First-principles data

Within PBEsol on HSE06 geometries, interstitial H (charge +1; 1.4 Å into the amorphous SiO2 from the interface; nearest its centre are H at 0.0 Å, O at 1.0 Å and O at 2.3 Å) in a stack of SiO2 on Si0.75Ge0.25(001) biaxially strained to the Si lattice constant (remark: atoms' shifts narrowly missed their lab check; one small model of the interface; the alloy is an ordered stand-in) is found to have an initial-state O 1s binding-energy shift caused by the defect (one atom 3.1 Å from the defect's centre) of 0.89 eV, an initial-state Si 2p binding-energy shift caused by the defect (one atom 3.2 Å from the defect's centre) of 0.50 eV, an initial-state Si 2p binding-energy shift caused by the defect (one atom 3.3 Å from the defect's centre) of 0.51 eV, an initial-state O 1s binding-energy shift caused by the defect (one atom 3.4 Å from the defect's centre, the lower in value of 2 sorts there) of 0.50 eV, an initial-state O 1s binding-energy shift caused by the defect (one atom 3.4 Å from the defect's centre, the higher in value of 2 sorts there) of 0.86 eV and an initial-state Si 2p binding-energy shift caused by the defect (one atom 3.4 Å from the defect's centre) of 0.51 eV.